DFT results

Crystal	Symmetry	Case	Method	Remark	Result
AsGaInN	R3m	(11-20)-oriented surface, 5.7 Å film	GGA-PBE	-	surface energy 0.6 J/m²
Sc2SeTe2	R-3m	free-standing 2D crystal, 1 layer	PBE+D2	doubtful: it includes the strain energy of another functional's geometry	enthalpy of formation -1.2 eV atom⁻¹
CaMg2S5Sn2	I4/mmm	(100)-oriented surface, 4.0 Å film	GGA-PBE	-	surface energy 0.3 J/m²
NbW2	I4/mmm	neutral tungsten-on-niobium antisite defect, under -1.6% of biaxial strain in the (001) plane, 27-atom cell, Nb-rich	PET-OMAD-S (machine-learned potential)	-	defect formation energy 0.1 eV
Na3As-type trisodium antimonide	-	neutral missing sodium atom (11-fold site), 24-atom cell	r²SCAN	doubtful	net magnetic moment of the simulation cell (spin only) 0.414 μ_B; maximum site-projected spin moment 0.029 μ_B
S7SeSn4	P1	neutral selenium-on-tin antisite defect (site 3 of 4), 24-atom cell, from the pure elements	r²SCAN	doubtful: it includes the strain energy of another functional's geometry	defect formation energy 2.6 eV
AuAlGa	F-43m	-	PBEsol+D3(BJ)	doubtful: it includes the strain energy of another functional's geometry	enthalpy of formation -0.3 eV atom⁻¹
GePb	F-43m	(110)-oriented surface, 13.6 Å film	GGA-PBE	doubtful	electronic density of states near the Fermi level (within about 0.2 eV) 0.228 states/eV per atom